At the binary-encounter-Bethe (BEB) theory on G0W0 levels//ωB97X-D3(BJ) level, gaseous AuF3 (name: gold trifluoride) (remark: not checked against measurements) shows a σ$_{ion}$ (total, electron impact, 200 eV) of 8.12 Å², a σ$_{ion}$ (total, electron impact, 500 eV) of 5.34 Å² and a σ$_{ion}$ (total, electron impact, 1000 eV) of 3.39 Å². According to binary-encounter-Bethe (BEB) theory on G0W0 levels//ωB97X-D3(BJ), gaseous SiCl3(OH) (name: trichloro(hydroxy)silane) (remark: not checked against measurements) has a σ$_{ion}$ (total, electron impact, 200 eV) of 10.8 Å², a σ$_{ion}$ (total, electron impact, 500 eV) of 6.25 Å² and a σ$_{ion}$ (total, electron impact, 1000 eV) of 3.77 Å². At the binary-encounter-Bethe (BEB) theory on G0W0 levels//ωB97X-D3(BJ) level, gaseous HCOF (name: formyl fluoride) (remark: not checked against measurements) shows a σ$_{ion}$ (total, electron impact, 200 eV) of 4.04 Å², a σ$_{ion}$ (total, electron impact, 500 eV) of 2.61 Å² and a σ$_{ion}$ (total, electron impact, 1000 eV) of 1.65 Å².